Calculations on Fe1 Mn1 Ni1 in P3m1, trigonal with DFT (PBEsol) yield a volume of 10 Å³/atom. With DFT (PBE), we obtain for a (101) slab of Ca1 Co2 Ge2 in I4/mmm, tetragonal (11.1 Å slab) a mean distance to the nearest neighbour of 2.407 Å, a distance between the film's outermost nuclei of 10.47 Å and a shortest distance between two atoms of 2.192 Å. With DFT (PBEsol), we obtain for the (11-20) surface of RhCo in P-6m2 (7.9 Å film) a work function of 4.5 eV. Calculations on $\mathrm{N_{O}}$ (site 4 of 5) in Al1 Nb1 O6 Pb2 in Pmm2, orthorhombic (16.7% N-doped) with DFT-LDA yield a calculated gap between filled and empty levels of 0.000 eV.